At the RPA@PBEsol level, MnFe3B4 (Cm) (remark: doubtful: it includes the strain energy of another functional's geometry) shows an energy relative to the Pmm2 order of 6.806 meV/atom.